r2SCAN ΔSCF run on amorphous In-Ga-Zn oxide (In:Ga:Zn = 10:1:1), O atom (of a hydroxyl; neighbours In at 2.16 Å (which has 5 O), In at 2.29 Å (6 O), In at 2.46 Å (6 O); H at 0.972 Å; 0.97 Å from the defect) at interstitial H (charge +1; as a hydroxyl; nearest metals In at 2.7 Å, In at 2.7 Å, In at 2.7 Å, In at 3.2 Å and In at 3.2 Å) (remark: a learned potential made the glass; the structure isn't a minimum in HSE06; without the cell's charged background, about 0.2 eV higher per unit of positive charge) finished: XPS chemical shift ΔEb of the O 1s level relative to its mean in the defect-free film = 1.61 eV
r2SCAN+rVV10 on rescaled rev-vdW-DF2 geometries run on F diffusion toward the bulk at the Sc-terminated ScSi(010) surface, axes c < a < b, weakest-bound atom of a 5.2 F atoms/nm² adlayer (3 per cell), others kept on the surface, from its most stable surface site to its most stable site within 2.15 Å below the surface (remark: not checked against measurements; a lower route may have been missed; the saddle leads to a state with another adatom moved) finished: overall ΔE‡ (no ZPE correction) = 3.10 eV
DD-r2SCAN run on monoclinic Ga₂O₃, Hf at the Ga position complexed with Ca at the Ga position (Hf_Ga–Ca_Ga), most stable geometry for each charge state (remark: not checked against measurements) finished: minimum principal component of the elastic dipole tensor for q = 0 (positive = expansive) = 22.7 eV, intermediate eigenvalue of the elastic dipole tensor in charge state 0 (positive for lattice expansion) = 25.3 eV, elastic dipole tensor, max. principal value (q = 0, > 0 for expansion) = 28.3 eV
LAK ΔSCF on r2SCAN geometries run on amorphous In-Zn oxide (In:Zn = 1:3), O atom (of those within 4 Å) whose 1s level changes most at an O vacancy (charge 0) (remark: not checked against measurements; a learned potential made the glass; most sites may ionize in a larger cell; some sites aren't minima in HSE06; some sites include a lasting rearrangement of the glass) finished: average O 1s binding energy shift of 27 sites with respect to the O average in the defect-free film = -0.05 eV, XPS binding-energy shift of O 1s from the oxygen average in the defect-free film (lowest value among 27 sites) = -0.85 eV, highest O 1s core-level shift among 27 sites, relative to the mean O 1s binding energy of the defect-free film = 0.83 eV, 1σ of the O 1s CLS (N = 27 sites) = 0.34 eV, mean O 1s binding-energy shift of the 3 sites coordinated by 2 In and 2 Zn, referenced to the mean for O in the defect-free film = -0.22 eV, mean O 1s binding-energy shift of the 4 sites coordinated by 3 In and 1 Zn, referenced to the mean for O in the defect-free film = -0.30 eV
DFT-HSE06 run on interstitial O near the interface of amorphous ZrO2 on amorphous Al2O3, 4.9 Å into the amorphous Al2O3 from interface 1, bonded to 2 Al + 1 O at charge +2, bonded to 4 Al at charge -2 (remark: one site in one model) finished: total spin magnetization in charge state 0 = 0.00 Bohr magnetons, O–O bond length, the shortest bond of the O atom, in charge state 0 = 1.454 Å, IAO charge on the oxygen atom (q = 0) = -0.45 e
optB88-vdW//rev-vdW-DF2 run on CH₃CH₂I* → CH₂CH₂I* + H* on Mo(110) precovered with 5.3 I/nm², surface cell area 1.12 nm² (remark: the same calculation in rev-vdW-DF2 missed its lab check on clean surfaces' barriers; the barrier may be too high, as the path starts above the reactants' lowest state; the saddle is mainly another motion than the bond's breaking; further bonds break past the saddle) finished: activation energy from the adsorbed reactant = 0.54 eV
DFT-r2SCAN run on amorphous In-Ga-Zn-O (In:Ga:Zn = 1:2:1), Zn atom (bonded to 4 O; 3.27 Å from the defect) at interstitial H (charge -1; as a hydroxyl; nearest metals Zn at 2.5 Å, Ga at 2.5 Å, Ga at 2.6 Å, Zn at 2.9 Å and Ga at 3.1 Å) (remark: not checked against measurements; a learned potential made the glass; it may ionize in a larger cell; metals trap two of the electrons, and in HSE06 such forms are almost never as stable as charge +1; includes a lasting rearrangement of the glass; without the cell's charged background, about 0.2 eV higher per unit of positive charge; with the core hole its sign may differ) finished: ΔEB(Zn 1s, initial state) with respect to the pristine-film Zn average = -0.03 eV, Zn 1s binding energy shift in the initial-state approximation, relative to the same atom without the defect = -0.16 eV
DFT-HSE06 run on hafnon (HfSiO₄), Ti at the Hf position complexed with Al at the Si position (Ti_Hf–Al_Si), charge 0, spin 1/2, about Cs symmetry, nucleus: O with 1 Si at 1.63 Å, 1 Hf at 2.10 Å and 1 Ti at 2.26 Å, 2.7 Å from the atom with the most spin, mean of 2 alike finished: integrated p spin density inside the atomic PAW sphere = 0.020 electrons
rev-vdW-DF2//r2SCAN+rVV10 run on XeF₂/Si(100)-(2×1) with NH₂ and H on opposite ends of each dimer and every NH₂ on the same side of the row, coverage 0.85 per nm², reacted: split into Xe (unbound) and 2 × F (on Si), 2 Xe-F bonds opened (remark: not checked against measurements; other products may be lower) finished: reactive adsorption energy from the gas (negative if exothermic) = -6.41 eV
LAK on r2SCAN geometries run on amorphous In-Zn mixed oxide with a molar In-to-Zn ratio of 1:2, O atom (bonded to 4 Zn at 1.95 to 2.12 Å), sample 7, generated by quenching, no defect introduced (remark: such values missed their lab check; a learned potential made the glass) finished: nuclear quadrupole coupling constant C_Q of ¹⁷O = 4.26 MHz
r2SCAN+rVV10 run on cluster of 3 Zn atoms on α-cristobalite SiO₂(101) terminated by 2.4 OSi(CH3)3 and 2.4 OH groups per square nanometer, lowest in energy among the flat-lying isomers (remark: may include a change of the surface itself; an atom lies within the surface; the flat form isn't level) finished: shortest Zn-Zn distance in the cluster = 2.68 Å, nearest-neighbor distance to a surface H atom = 2.46 Å, net Bader charge of the cluster = 0.19 e, sum of the Hirshfeld spin moments of the cluster atoms = 0.0 Bohr magnetons, cluster–substrate binding energy excluding the relaxation of the detached cluster (positive = bound) = 0.70 eV
collision-limit rate theory on ωB97M-V//ωB97X-D3(BJ) run on the gas-phase ligand exchange Zr(CH3)3Cl + Al(CH3)3 → Zr(CH3)4 + Al(CH3)2Cl (remark: not checked against measurements; no saddle was found, and the real rate may be far lower) finished: log10 of an upper bound on the fraction of collisions that lead to reaction at 100 °C in the high-pressure limit = -5.4, log10 of an upper bound on the fraction of collisions that lead to reaction at 200 °C in the high-pressure limit = -4.1, log10 of an upper bound on the fraction of collisions that lead to reaction at 300 °C in the high-pressure limit = -3.3, log10 of an upper bound on the fraction of collisions that lead to reaction at 400 °C in the high-pressure limit = -2.7
G0W0@r2SCAN + r2SCAN relaxation energies run on α-TeO₂, vanadium at the Te position (remark: less sure for a partly filled d or f shell; the host's gap may be too narrow; not converged with the cell's size; not checked against measurements) finished: E(+1/0) - E_VBM = 2.34 eV
DFT (LDA) run on bilayer of SnSSe (Se-Sn-S from the bottom) on GaSe sliding from AbbA BaC to AbbA CbA stacking, atomic planes listed from the bottom, A/B/C for anions, layers strained to share one in-plane unit cell (remark: not checked against measurements) finished: peak interlayer shear stress (out of AbbA CbA stacking) = 367 MPa
LAK on r2SCAN geometries run on amorphous In-Ga-Zn-O (In:Ga:Zn = 3:1:2), O atom (bonded to 1 Ga and 3 Zn; 3.06 Å from the defect) at an O vacancy holding two H (charge 0; as two H on metals; the missing O was bonded to 2 In, 1 Ga and 1 Zn; nearest metals In at 2.0 Å, In at 2.2 Å, Ga at 2.3 Å, Zn at 2.8 Å and Ga at 3.3 Å) (remark: such values missed their lab check; a learned potential made the glass; includes a lasting rearrangement of the glass) finished: nuclear quadrupole coupling constant C_Q of ¹⁷O = -2.46 MHz
DFT-r2SCAN run on amorphous In-Zn mixed oxide with a molar In-to-Zn ratio of 1:5, Zn atom (bonded to 5 O; to 4 O without the defect; 2.91 Å from the defect) at an O vacancy (charge +2; the missing O was bonded to 4 Zn; nearest metals Zn at 1.7 Å, Zn at 2.4 Å, Zn at 2.7 Å, Zn at 2.9 Å and In at 3.1 Å) (remark: not checked against measurements; a learned potential made the glass; includes a lasting rearrangement of the glass; without the cell's charged background, about 0.2 eV higher per unit of positive charge; with the core hole its sign may differ) finished: ΔEB(Zn 1s, initial state) with respect to the pristine-film Zn average = 0.21 eV, Zn 1s binding energy shift in the initial-state approximation, relative to the same atom without the defect = -0.27 eV
ωB97M-V/SMD//B3LYP-D4 run on intermediate state in Ta-O bond cleavage by NH₃(aq) in Ta₂O₅ modeled as the cluster TaO(OH)₂-OTaO(OH)₂, 3 further explicit waters, etchant at 1 mol/L, a path on which the metal first binds the new group; at this point: with the bond whole and a new group other than water on the metal finished: bond order (Wiberg) of the Ta–O linkage to the departing fragment = 0.52
r2SCAN+rVV10 on rescaled r2SCAN geometries run on IrSi in Pnma, Br trapped at a vacancy of Si, Br next to 6 Ir and 4 Si, including the vacancy's formation, Br taken from HBr with release of H2, removed Si referred to the pure element (remark: not checked against measurements) finished: E_sol (no ZPE) = 4.46 eV, energy of solution corrected for zero-point vibrations using r2SCAN frequencies = 4.46 eV
binary-encounter-Bethe (BEB) theory on Hartree-Fock orbitals with an ωB97M-V threshold run on gaseous SnHBr, name: bromohydridotin (remark: this method missed its lab check) finished: total electron ionization (EI) cross-section maximum = 9.13 Å²
PBEsol + Landauer transport run on Sn at the Σ11 (113)[1-10] symmetric tilt grain boundary in fcc Rh, sitting substitutionally on Rh positions, solute excess counted as 1.19 solute atoms per nm² (remark: the same calculation in r2SCAN missed its lab check on pure metals' clean boundaries; may not be converged) finished: excess specific resistance relative to the clean boundary = 0.071 fΩ m², RA = 0.272 fΩ m², average electron reflection coefficient = 39.0 %, conductance per area from the Landauer formula = 1.433 ×10¹⁵ S/m²
PBEsol on HSE06 geometries run on α-Al₂O₃, Zr at the Al position complexed with Ca at the Al position (Zr_Al–Ca_Al), charge +1, spin 1/2, about C1 symmetry, nucleus: O with 3 Al at 1.86 to 1.93 Å, 1 O at 2.12 Å and 1 Ca at 2.13 Å, 2.12 Å from the atom with the most spin finished: isotropic hyperfine parameter a for ¹⁷O = -47.4 MHz, anisotropic ¹⁷O hyperfine coupling constant b (A∥ = a + 2b) = -59.0 MHz, nuclear quadrupole coupling constant of ¹⁷O = -4.83 MHz, Voronoi atomic spin population ρ = 0.365 electrons
r2SCAN+rVV10 run on a-SiO_x with x = 1.5 (simulation cell: Si₄₄O₆₆), reaction Si-O + NH3 → Si-NH2 + H-O of one molecule with one Si-O bond, one representative site, d(Si–O) = 1.61 Å, ∠Si–O–Si = 165°, attacked Si bound to 4 O, leaving O to 2 Si (remark: not checked against measurements; the glass is a bond-switching model; other bonds change too) finished: energy of the molecular precursor state relative to the gas-phase molecule plus the empty glass = -0.62 eV
ωB97M(2) with measured sublimation enthalpies and rev-vdW-DF2's formation energy of the solid run on the reaction 5 Mo((CH3)3CN)2(N(CH3)2)2(g) + 3 SiHCl3(g) → Mo5Si3(s) + 15/2 CH3C(CH2)CH3(g) + 10 CH3NCH2(g) + 10 HCN(g) + 12 H2(g) + 9 HCl(g) (remark: the same calculation in ωB97M-V missed its lab check) finished: enthalpy of reaction at 298 K = 30.88 eV
transition-state theory on RPBE run on isolated Pt adatom on Zn(0001) (remark: the same calculation in r2SCAN+rVV10 missed its lab check on barriers; the adatom is metastable, as it's lower once it enters or rearranges the surface; the prefactor is assumed, and may be tenfold off) finished: jump rate per path along the easiest diffusion direction at 25 °C = 9.7e+09 s⁻¹, jump rate per path along the easiest diffusion direction at 100 °C = 4.5e+10 s⁻¹, jump rate per path along the easiest diffusion direction at 250 °C = 2.7e+11 s⁻¹
ωB97X-D3(BJ) run on the gas-phase protolysis SiH(CH3)3 + PH3 → CH3SiH(CH3)PH2 + CH4 finished: length of the reacting Si–C bond in the first reactant = 1.87 Å, Mayer bond order of the first reactant's reacting silicon–carbon bond = 1.11, Hirshfeld stockholder charge of the first reactant's silicon atom = 0.36 e, bond distance d(H–P) (reactant 2, reacting bond) = 1.42 Å, Mayer bond order in reactant 2 of the H–P bond involved in the reaction = 0.98
r2SCAN-D4/SMD//B3LYP-D4 run on aqueous cleavage of the Si-O bond of Si(OH)-O at a corner of the cube Si8O12, whose other corners bear H (a cluster model of SiO2) by HF, 3 additional explicit water molecules, 1 M etchant, associative mechanism (remark: this method missed its lab check) finished: reactant-complex free energy at 25 °C, referenced to the free reactants = 18.9 kJ/mol, ΔG at 25 °C from the separated reactants to the first transition state (Si–F bond formation with hydrogen transfer) = 52.3 kJ/mol, free energy ΔG of the reaction intermediate referenced to infinitely separated reactants (adduct, 25 °C) = 51.3 kJ/mol, free energy at 25 °C of the transition state TS2 for Si–O cleavage with 2-fold H transfer relative to the reactants at infinite separation = 54.8 kJ/mol, free energy of the product complex with respect to the isolated reactants at 25 °C = 3.6 kJ/mol
rev-vdW-DF2 run on adsorbate-free monoclinic ZrO₂(-111) surface, ordered monolayer of the amine C10H6F17N (R-NH2 → RNH2*, R = 1H,1H,2H,2H-perfluorodecyl), 2.25 × 10¹⁴ molecules/cm², 1 per cell (remark: not checked against measurements) finished: average reaction energy per adsorbate (uncoated surface and gas as reference, negative = favourable) = -1.99 eV, energy change per unit area on reaction of the gas with the uncoated surface (negative if energy is released) = -4.5 eV/nm²
RPBE on r2SCAN geometries run on Ti₂AlN in #194, diffusion of interstitial Cr finished: magnetic moment of Cr in the lowest-energy state = 2.09 Bohr magnetons
PBEsol + non-self-consistent spin-orbit coupling on rescaled r2SCAN geometries run on Os2Al3 in I4/mmm, free-standing 1.42 nm thick (001) film, 10 atomic layers, both faces Al-terminated and cut 1.26 Å above the next Os layer finished: density of states at the Fermi level = 0.260 states/(eV atom)
transition-state theory on rev-vdW-DF2//r2SCAN+rVV10 run on Ge(111), with one H on each top Ge atom, etch step (*Ge)GeBr3 + HF(g) + H2O(g) → *GeH + GeBr3F(g) + H2O(g) (HF breaking the last Ge-Ge back bond, with H2O as the proton's relay), 1.25 nm² cell (remark: r2SCAN+rVV10 missed its lab check on barriers; a lower path may exist) finished: log10(k/s⁻¹) for barrier crossing from the adsorbed state at 25 °C = -27.8, log10(k/s⁻¹) for barrier crossing from the adsorbed state at 250 °C = -11.0, log10(k/s⁻¹) for barrier crossing from the adsorbed state at 600 °C = -2.1
HSE06+D3(BJ) run on O vacancy near the interface of amorphous HfO₂ on monolayer MoS₂, distance to interface 2 = 4.3 Å, in a-HfO₂, Hf coordination number 4 (remark: one site in one model; shallow levels aren't counted; includes a wider rearrangement of the stack; a lower structure may be missing) finished: q (stable for all EF in the 1L-MoS₂ gap) = 2 e
r2SCAN ΔSCF run on amorphous HfO₂ sandwiched between TaN(001) electrodes with 4.8 additional O atoms/nm², Hf atom (bonded to 6 O at 1.98 to 2.28 Å; bonded to the added O; 3.0 Å into the amorphous HfO2 from the electrode's outer plane) at interstitial O (1.9 Å into the amorphous HfO2 from the electrode's outer plane) in a stack (remark: atoms' shifts narrowly missed their lab check; one small model of the interface; the stack has a lower, rebuilt form; includes a wider rearrangement of the stack; a final state screened by an electron from the metal, up to 1 eV under the poorly screened one; the oxide's binding energies are probably too high) finished: Hf 4f XPS binding energy difference (solid vs. Fermi level minus gas-phase HfF₄ vs. vacuum level) = -8.19 eV